Calculated properties

compound & symmetry & case & functional & remark & result \\
\hline
Mg2Zn3Al2 & C2/m & (010) surface, 10.2 Å film & HSE12 & - & theoretical energy gap 0.0 eV \\
Cu5Pd6Ta(010) & Cmmm, #65 & film thickness 11.8 Å & r2SCAN+SOC & - & theoretical energy gap 0.0 eV \\
Ga3Al4P4As3 & R3m & Te substituting for P (site 2 of 4), 1 in 12 & r2SCAN+rVV10 & - & theoretical widest gap in the density of states around EF 1.322 eV; theoretical HOMO-LUMO gap 0.000 eV \\
ordered InTe0.5S0.5 & - & V(Te) (q = 0) in a sheet, supercell of 36 atoms & DFT-r2SCAN & doubtful & E_vac − E_VBM 6.0 eV \\